Calculated properties

compound  space group  case  functional  remark  result
Ni2Si  Pnma  interstitial B, most stable site, B taken from B2H6 with release of H2  RPBE on rescaled r2SCAN geometries  not checked against measurements  solution energy (without zero-point energy) 2.11 eV; solution energy (with zero-point energy from r2SCAN) 1.80 eV
α-cristobalite SiO2(101) with a single-silanol density of 4.9 nm⁻²  -  band of the antisymmetric C-H stretch of CH3 bonded to N (mixed with the symmetric C-H stretch of CH3 bonded to C; 2 modes per cell) at the reacting site before the step O-Hf(NEtMe)(OH)2* + H2O → O-Hf(OH)3* + HNEtMe (earlier: Hf(NEtMe)4 binds at O-H and loses NEtMe as HNEtMe, then H2O replaces the grafted group's NEtMe with OH, releasing HNEtMe (twice)), 1.6 nm² per periodic cell  r2SCAN+rVV10  such values missed their lab check in r2SCAN+rVV10  harmonic wavenumber (intensity-weighted mean) 3030 cm-1; anharmonic wavenumber (Morse estimate) 2900 cm-1; harmonic wavenumber with D in place of H 2246 cm-1
interstitial O near the Al2O3/In0.5Ga0.5As(001) interface, the In0.5Ga0.5As being As-terminated  -  5.2 Å into the amorphous Al2O3 from interface 2, the lower As-terminated (001) face of In0.5Ga0.5As against Al2O3, bonded to 3 Al at charge -2  DFT-HSE06  one site in one model  net spin moment (charge state -2) 0.00 μB; length of the O atom's shortest bond, to Al (charge state -2) 1.737 Å; intrinsic atomic orbital (IAO) charge of the O atom (charge state -2) -0.92 e
C_N substitution in the TiN(001)/amorphous HfO2/TiN(001) sandwich containing 5.2 extra O per nm²  -  at interface 1, in the electrode monolayer next to the oxide, with 1 Hf–defect and 5 Ti–defect bonds, 8.6×10¹³ cm⁻²  DFT-r2SCAN  one site in one model  length of the C atom's shortest bond, to Ti 2.100 Å; Bader charge of the C atom -1.82 e
single N2 molecule on free-standing graphene with a 6-atom ring vacancy  -  -  rev-vdW-DF2 on r2SCAN+rVV10 geometries  r2SCAN+rVV10 missed its lab check on the few such cases measured; one such state, which may not be the lowest  energy relative to the free gas (chemisorbed) -3.72 eV
the reaction CH3CHCH* → CH2CHCH* + H* on Ir(100)  -  -  rev-vdW-DF2  this method missed its lab check  activation barrier from the adsorbed reactant 0.39 eV
gaseous Si(CF3)F  -  name: fluoro(trifluoromethyl)silicon  binary-encounter-Bethe (BEB) theory on Hartree-Fock orbitals with an ωB97M-V threshold  this method missed its lab check  peak total electron-impact ionization cross section 7.76 Å²
aqueous Si–N hydrolysis (cluster: Si(CH3)(OH)2-NHSiH3, model for: SiCN, reagent: H2O, assisting species: NH3)  -  3 additional explicit water molecules, 1 M etchant, associative mechanism  r2SCAN-D4/SMD//B3LYP-D4  this method missed its lab check; ωB97M-V's Si-N barriers are far below those from measured etch rates  Gibbs energy barrier at 25 °C (largest rise from the reactants or any minimum reached first) 65.5 kJ/mol; log10 of the Eyring rate per bond in s⁻¹ (25 °C, 1 mol/L of etchant) 1.3
the gas-phase protolysis Pt(CH3O)(CH3)2Cp + CH3OH → Pt(CH3O)2(CH3)Cp + CH4  -  -  ωB97M-V//ωB97X-D3(BJ)  -  Eckart tunneling factor at the highest transition state (100 °C) 2.1; Eckart tunneling factor at the highest transition state (200 °C) 1.6; Eckart tunneling factor at the highest transition state (300 °C) 1.3; Eckart tunneling factor at the highest transition state (400 °C) 1.2
bare W(110) surface  -  ordered monolayer of the carboxylic acid C13H23F3O2 (R-COOH → RCOO* + ½ H2, R = 12,12,12-trifluorododecyl), 4.72 × 10¹⁴ molecules/cm², 1 per cell  r2SCAN+rVV10 on rev-vdW-DF2 geometries  this kind of calculation missed its lab check; such changes were mostly too negative; a carboxylate has bent over, and binds through its carbon too  change in work function on coating 0.15 eV
gaseous Ni(PH2)Cl  -  -  ωB97X-D3(BJ)  -  dipole moment 4.45 D
clean Al(111) surface  -  N atom (in C6H18N3Sn; bonded to 2 C and Sn, and to Al of the surface; one of 2 alike) of reacted Sn(NMe2)4 (split into C6H18N3Sn (on Al) and C2H6N (on Al)), areal coverage of 0.91 per square nanometer  r2SCAN ΔSCF on r2SCAN+rVV10 geometries  its lab check passed, but had no case like this; other products may be lower  core-level N 1s binding energy (from the Fermi level, calibrated to one measured line) 398.07 eV
reaction Al(iPr-amd)(CH3)* → Al(iPr-amd)* + CH3* on Co(0001)  -  iPr-amd: N,N'-diisopropylacetamidinate  harmonic transition-state theory on RPBE//rev-vdW-DF2  -  log10 of the forward rate constant in s⁻¹ (200 °C) -8.2; log10 of the forward rate constant in s⁻¹ (300 °C) -4.6; log10 of the forward rate constant in s⁻¹ (400 °C) -2.1; log10 of the backward rate constant in s⁻¹ (300 °C, per site at unit coverages) -12.0
initially bare monoclinic HfO2(-111), then modified (O replaced by S: 5.3 per nm²)  -  recoil ejection of HfS from the surface, kick along the outward normal to the group HfS as a whole with ligands that it shared with its neighbours, which has 3 Hf-O, 2 Hf-S and 1 S-Hf bonds to the surface and whose Hf lies 1.44 Å below the highest atom, 1.31 nm² cell at 0 K  RPBE on r2SCAN geometries  not checked against measurements  frozen-atom removal energy (to take neutral HfS far away with every atom frozen) 12.46 eV
clean Ru(0001) surface  -  band of the antisymmetric C-H stretch of CH3 bonded to three Ru (4 modes per cell) at the reacting site before the step AlMe2* → AlMe* + Me* (earlier: AlMe3 monomer dissociates at its bond to Me), 1.0 nm² per periodic cell  DFT-PBEsol  such values missed their lab check in r2SCAN+rVV10; one Me had left the Al atom beforehand, which the equation doesn't show; other bonds also changed, which the equation doesn't show  harmonic wavenumber (intensity-weighted mean) 2702 cm-1
F/Si(100) at a coverage of 13.5 atoms/nm² (starting from the clean p(2×2) buckled-dimer surface)  -  one impact of a neutral 25 eV H atom, perpendicular incidence, path 0.72 Å from F lying 1.0 Å above the top and 1.81 Å from Si lying 0.2 Å below the top, slab temperature 0 K, at the time of largest force on the projectile  r2SCAN+rVV10 on r2SCAN geometries  not checked against measurements; one trajectory, not a mean  potential energy (relative to the slab at rest and the projectile far away) 14.79 eV
4H-SiC  P63mc  interstitial Co, 4H polytype, charge -1  DFT-r2SCAN  -  Bader charge of C (mean over 4 atoms 2.0 Å from the defect's centre) -2.67 e; Bader charge of Si (mean over 6 atoms 2.2 Å from the defect's centre) 2.66 e; Bader charge of C (mean over 5 atoms 3.6 Å from the defect's centre) -2.74 e; Bader charge of Si (mean over 4 atoms 3.8 Å from the defect's centre) 2.77 e; Bader charge of C (one atom 4.8 Å from the defect's centre) -2.75 e
bare bixbyite In2O3(111)  -  C atom (bonded to 3 H and Si; C-Si 1.86 Å) of intact adsorbed SiMe3(NMe2), coverage 0.56 per nm²  PBEsol ΔSCF on r2SCAN+rVV10 geometries  its lab check passed, but had no case like this  core-level C 1s binding energy (from the vacuum level of the adsorbate-free surface, calibrated to one measured line) 289.20 eV
amorphous GaZnO_x (Ga/Zn = 2/1)  -  Ga atom (bonded to 4 O; 2.62 Å from the defect) at interstitial H (charge -1; as a hydroxyl; nearest metals Ga at 2.5 Å, Ga at 2.5 Å, Ga at 2.6 Å, Ga at 3.0 Å and Ga at 3.1 Å)  LAK on r2SCAN geometries  such values missed their lab check; a learned potential made the glass; metals trap two of the electrons; includes a lasting rearrangement of the glass  quadrupole coupling C_Q of ⁷¹Ga 13.3 MHz
interfacial Cr in the Cu(111)/Ti-TiN(111) coincidence interface (Ti-terminated TiN)  -  0.66 nm² of interface per solute atom, surface cell ratio 4:3, relative rotation 30°, residual TiN strain -2.4% / -2.4%  DFT-r2SCAN  not checked against measurements; an idealized interface, with no sites tried inside the TiN; the conductor would break within itself first  free-surface segregation energy from a substitutional site in bulk Cu (negative if bound) (solute on the Cu fracture surface) -0.10 eV
cubic yttria  -  Cl_O, N↑ − N↓ equivalent to 1 μB at q = 0 and 2 μB at q = -1  DFT-r2SCAN  the carrier changes its orbital on the way; from an extrapolated curve; such barriers missed their lab check, and real ones can be far lower  classical capture barrier from the configuration-coordinate curves (electron capture at charge 0) 0.17 eV; Marcus capture barrier (electron capture at charge 0) 0.16 eV
fluorinated anatase TiO2(101), with 5.2 terminal F and 5.2 bridging F per nm²  -  recoil ejection of F from the surface, 6.392 eV F recoil perpendicular to and away from the surface, outermost site, 1 F–Ti surface bond, cell area 1.16 nm², 0 K, one run  r2SCAN molecular dynamics  -  greatest force pulling the F back 4.19 eV/Å; rise of the F at the greatest force 0.45 Å; angle of its flight from the normal (as the F comes clear) 12 degrees; kinetic energy of its lateral motion (as the F comes clear) 0.03 eV; kinetic energy of the slab (as the F comes clear) 0.52 eV; largest displacement in the slab (as the F comes clear) 0.37 Å
amorphous mixed oxide of indium, gallium and zinc in the atomic proportions 2:3:1  -  O atom (bonded to 2 In and 1 Ga; 2.67 Å from the defect) at an O vacancy holding one H (charge +1; as H on metal; the missing O was bonded to 2 Ga and 1 Zn; nearest metals Ga at 1.7 Å, Ga at 1.7 Å, Zn at 2.6 Å, Ga at 3.5 Å and Zn at 3.5 Å)  DFT-r2SCAN  not checked against measurements; a learned potential made the glass; includes a lasting rearrangement of the glass; without the cell's charged background, about 0.2 eV higher per unit of positive charge; with the core hole its sign may differ  initial-state O 1s binding-energy shift (relative to its element's mean in the defect-free film) 0.15 eV; initial-state O 1s binding-energy shift (relative to the same atom without the defect) 0.54 eV
gas-phase ligand-exchange reaction AlF3 + SiH(CH3)3 → AlHF2 + SiF(CH3)3  -  -  ωB97X-D3(BJ)  -  Al-H distance (new bond in the first product) 1.56 Å; Al-H Mayer bond order (new bond in the first product) 0.97; Hirshfeld charge on the Al in the first product 0.72 e; Si-F distance (new bond in the second product) 1.62 Å; Si-F Mayer bond order (new bond in the second product) 1.07; Hirshfeld charge on the Si in the second product 0.45 e
gaseous La(vinyl)Cl2  -  name: dichloro(vinyl)lanthanum  G0W0@ωB97X-D3(BJ)//ωB97X-D3(BJ)  not checked against measurements  binding energy of occupied level 1 (counted from the highest, with levels of like energy grouped) 9.7 eV; binding energy of occupied level 2 (counted from the highest, with levels of like energy grouped) 10.9 eV; binding energy of occupied level 3 (counted from the highest, with levels of like energy grouped) 11.2 eV; binding energy of occupied level 4 (counted from the highest, with levels of like energy grouped) 11.7 eV; binding energy of occupied level 5 (counted from the highest, with levels of like energy grouped) 14.4 eV; binding energy of occupied level 6 (counted from the highest, with levels of like energy grouped) 16.1 eV
Ta-doped MgZnO2 (Pmc2₁), 6.25% Ta_Mg, 1.3×10²¹ cm⁻³  -  ordered alloy, periodic array of neutral dopants, at the undoped r2SCAN lattice, third-lowest competing form, site symmetry m  DFT-r2SCAN  not checked against measurements  energy relative to the preferred form with site symmetry 1 0.57 eV; mean nearest-neighbor distance of Ta 2.032 Å; shortest nearest-neighbor distance of Ta 2.003 Å; longest nearest-neighbor distance of Ta 2.116 Å; displacement of Ta from the lattice site 0.34 Å; magnetic moment per dopant 1.8 μB
alpha-Al2O3  R-3c  interstitial Au, in the lowest form on its migration path  DFT-r2SCAN  not checked against measurements  relaxation volume (charge +1, Fermi level at the valence band top) 24.5 Å³; relaxation volume (charge +1, Fermi level at the conduction band bottom) 32.4 Å³
amorphous phase of InGaZnO4 (3 K/ps quench)  -  O atom (neighbours Zn at 1.89 Å (which has 5 O), Zn at 1.94 Å (4 O), Zn at 1.99 Å (5 O), Zn at 2.10 Å (5 O)), sample 5, generated by quenching, no defect introduced, smeared by 1 eV, energy axis anchored to the peak position measured for ZnO  LAK with a full core hole on r2SCAN geometries  such values missed their lab check; a learned potential made the glass  onset of the O K-edge absorption (where the cross-section reaches 0.25 Mb) 532.19 eV; centroid of the O K-edge absorption (over 528 to 548 eV) 538.75 eV; peak energy of the O K-edge absorption (1st of 2 peaks) 534.8 eV; peak energy of the O K-edge absorption (2nd of 2 peaks) 541.1 eV
diffusion of the interstitial N along the coincidence interface of Al3Sc(111) with Ta-terminated WC-type TaN(0001)  -  matched at 1:4 surface cells, rotated by 0°, TaN strained by -1.6% and -1.6%  DFT-PBEsol  the same calculation in r2SCAN missed its lab check; an idealized interface  segregation energy from the same defect in bulk Al3Sc (negative if bound) -0.52 eV
a-GeO2  -  one He atom  rev-vdW-DF2 on r2SCAN+rVV10 geometries  not checked against measurements; a learned potential made the glass  solution energy at the lowest site (from the free gas, negative if bound, median over 5 cells) -0.05 eV
untwisted (0°) bilayer of CdCl2 atop SnSe2 with the bottom-to-top stacking sequence AbC BcA  -  atomic planes listed from the bottom, A/B/C for anions, layers strained to share one in-plane unit cell  optB86b-vdW  not checked against measurements; sensitive to the choice of valence shells  energy relative to AbC AbC stacking 3.99 meV per unit cell; interlayer spacing between the facing atomic planes 3.096 Å
tetragonal (P42/nmc) HfO2 co-doped with 6.25 at.% Sc and 6.25 at.% P (cation basis)  -  zero pressure, one Hf28Sc2P2O64 SQS  r2SCAN+rVV10  the tetragonal cell is distorted, and is tetragonal only on average  density 9.710 g/cm³